Computed values

With r2SCAN+rVV10 with HSE06 band edges, we obtain for a cubic TmMg (110)/tetragonal ZnF2 (110) stack (remark: this method failed a lab check: a barrier's change between two metals on one substrate; 4f levels left out) a Schottky barrier height for electrons of 0.289 eV and a Schottky barrier height for holes of 5.86 eV.

With HSE06, we obtain for CuSi2N3 [#36] a computed band gap Eg of 3.5 eV.

With r2SCAN+rVV10, we obtain for orthorhombic CdP2 (100) with a cubic MgS (100) overlayer, fit 2 a separation work of 0.458 J/m², a closest atomic contact across the interface of 2.68 Å and an interface dipole (ID) of -0.562 eV.

With r2SCAN+rVV10, we obtain for cubic PtAl (110) with a hexagonal Ru (10-11) overlayer a separation work of 4.01 J/m², a closest atomic contact across the interface of 2.39 Å and a contact potential across the interface of 0.270 eV.

With r2SCAN+rVV10 with HSE06 band edges, we obtain for orthorhombic Ta3N5 (001) covered by cubic LaAlO3 (110) a valence band offset (film relative to the substrate) of -1.22 eV and a conduction band offset (film relative to the substrate) of 1.41 eV.

With r2SCAN+rVV10 with HSE06 band edges, we obtain for a monoclinic TaS3 (10-1)/hexagonal ZnO (10-10) stack (remark: this method failed a lab check: a barrier's change between two metals on one substrate) a Schottky barrier height for electrons of 0.707 eV and a Schottky barrier height for holes of 1.81 eV.

Calculations on orthorhombic Rb2Se3 (110) with a cubic RbF (100) overlayer, fit 2 with r2SCAN+rVV10 yield a separation work of 0.185 J/m², a closest atomic contact across the interface of 2.73 Å and an interface dipole (ID) of -0.512 eV.

With r2SCAN+rVV10, we obtain for orthorhombic SnWO4 (010) with a cubic ZnS (110) overlayer a separation work of 0.358 J/m², a closest atomic contact across the interface of 1.99 Å and an interface dipole (ID) of 1.36 eV.

Calculations on Sc6Al2N [Fm-3m] (compare: mixture) with PBEsol against the same mixture relaxed again yield a ΔE vs. competing-phase mixture (PBEsol) of 33 meV atom⁻¹.

With r2SCAN+rVV10, we obtain for monolayer GaTe on Au(100) a Wad (unrelaxed) of 0.666 J/m², a height of the monolayer above the substrate surface of 2.69 Å, a work function Φ of the contact of 5.16 eV and a vacuum level change (sheet-covered minus bare surface) of -0.950 eV.

Calculations on P63/mmc Ru(10-10) on P42/mnm MgF2(110), fit 2 with r2SCAN+rVV10 yield a closest atomic contact across the interface of 2.11 Å and an interface dipole (ID) of 0.0924 eV.

With r2SCAN, we obtain for Ti3Mo5C3 [#123] a net spin moment of 0.0 μB/atom.

With r2SCAN+rVV10, we obtain for Pnma Pt2Ge3(100) on Pmc21 AlGaN2(010) [wurtzite (10-10)] a closest atomic contact across the interface of 1.87 Å and an interface dipole (ID) of 0.384 eV.

Calculations on tetragonal SnF4 (001) covered by cubic ScF3 (100) with r2SCAN+rVV10 with HSE06 band edges yield a valence band offset (film relative to the substrate) of 0.160 eV and a conduction band offset (film relative to the substrate) of 3.41 eV.

With r2SCAN+rVV10 with HSE06 band edges, we obtain for Fm-3m CeO2(111) on R-3m YOF(0001) a valence band offset (film relative to the substrate) of -0.365 eV and a conduction band offset (film relative to the substrate) of -3.55 eV.

With r2SCAN+rVV10, we obtain for hexagonal CdS (11-20) with a cubic NaBr (110) overlayer, fit 2 a separation work of 0.364 J/m², a closest atomic contact across the interface of 2.76 Å and an interface dipole (ID) of -0.898 eV.

With r2SCAN+rVV10 with HSE06 band edges, we obtain for orthorhombic Si2N2O (110) covered by hexagonal ZnO (10-10) a valence band offset (film relative to the substrate) of 0.434 eV and a conduction band offset (film relative to the substrate) of -3.70 eV.

Calculations on the a-Al2O3/BaPt interface with r2SCAN (remark: a learned potential made the glass) yield a Φm of the separated electrode of 2.19 eV and a W_sep (unrelaxed) of 1.48 J/m².

Calculations on Ti (0001) on YF3 (111) with r2SCAN+rVV10 with HSE06 band edges yield a Schottky barrier height for electrons of 2.99 eV.

With PBEsol, we obtain for Mg2Ir2B [#71] a net spin moment of 0.0 μB/atom.

Calculations on orthorhombic CaSnO3 (001) with an orthorhombic CsS (011) overlayer with r2SCAN+rVV10 yield a separation work of 0.534 J/m², a closest atomic contact across the interface of 2.92 Å and an interface dipole (ID) of -1.82 eV.

With r2SCAN+rVV10, we obtain for cubic Si (110) with a tetragonal Mo2B (001) overlayer, fit 2 a closest atomic contact across the interface of 2.38 Å and an interface dipole (ID) of -0.218 eV.

With r2SCAN, we obtain for NiTa2N3 [#193] a mean atomic volume of 10 Å3/atom.

With r2SCAN+rVV10 with HSE06 band edges, we obtain for Fm-3m PbF2(111) on R-3 BaSnF6(11-20) a valence band offset (film relative to the substrate) of 3.34 eV and a conduction band offset (film relative to the substrate) of 1.01 eV.

Calculations on Cr23C6-type Co23B6 with r2SCAN yield a maximum local moment m_max of 2.23 Bohr magnetons, a net magnetization of 1.44 T, a magnitude of the spin polarization at the Fermi level of 54 % and an energetic preference for ferromagnetism over the lowest-lying alternative ordering of 23 meV per magnetic atom.

Calculations on the a-HfO2/FePt interface with r2SCAN (remark: a learned potential made the glass) yield a Φm of the separated electrode of 4.90 eV and a W_sep (unrelaxed) of 1.99 J/m².

Calculations on tetragonal LaCuOSe (102) with a cubic RbF (100) overlayer with r2SCAN+rVV10 yield a separation work of 0.584 J/m², a closest atomic contact across the interface of 2.50 Å and an interface dipole (ID) of -2.86 eV.

With r2SCAN+rVV10 with HSE06 band edges, we obtain for trigonal CaZn2As2 (0001) covered by hexagonal BN (0001) a valence band offset (film relative to the substrate) of -2.41 eV and a conduction band offset (film relative to the substrate) of 1.89 eV.

Calculations on monoclinic Ta2O5 (100) covered by orthorhombic Mg2PN3 (100) with r2SCAN+rVV10 with HSE06 band edges yield a valence band offset (film relative to the substrate) of 1.84 eV and a conduction band offset (film relative to the substrate) of 2.31 eV.

With r2SCAN+rVV10, we obtain for P63/mmc Zn(0001) on F-43m ZnS(100) a closest atomic contact across the interface of 2.52 Å and an interface dipole (ID) of -0.368 eV.

Calculations on Al2VO4 [#91] with r2SCAN yield an E_f of -3.0 eV atom⁻¹.

With r2SCAN+rVV10 with HSE06 band edges, we obtain for cubic BaO (100) covered by cubic SrO (100) a valence band offset (film relative to the substrate) of -0.162 eV and a conduction band offset (film relative to the substrate) of 1.39 eV.